According to DFT (LDA), the (0001) face of Cu3YMg3 in P63/m, no. 176 (8.7 Å thick film) has a work function of 3.3 eV.
According to DFT-r2SCAN, the (11-20) face of Al6Cu3Ir in P3m1, no. 156 (6.2 Å thick film) has a work function of 4.6 eV.
According to DFT-r2SCAN, the (11-20) face of Zn2Au2CaSr in P-3m1, no. 164 (9.0 Å thick film) has a work function of 3.2 eV.
According to DFT-HSE06, a film with its surfaces parallel to the (0001) planes of Al3Cr (~9 Å thick, outermost Al replaced by Zn) has a work function of 4.4 eV.
At the DFT-PBEsol level, the (101) face of FeTa5 in P4/mmm, no. 123 (9.1 Å thick film) shows a work function of 3.8 eV.
At the DFT-r2SCAN level, the (100) face of GaIn5Mg4 in P-1, no. 2 (10.2 Å thick film) shows a work function of 3.8 eV.
According to DFT (LDA), the (110) face of Al2ZnNi3 in P4/mmm, no. 123 (8.1 Å thick film) has a work function of 4.9 eV.
At the DFT-PBEsol level, a film with its surfaces parallel to the (10-10) planes of PbZnCa (~12 Å thick, outermost Zn replaced by Hg) shows a work function of 4.3 eV.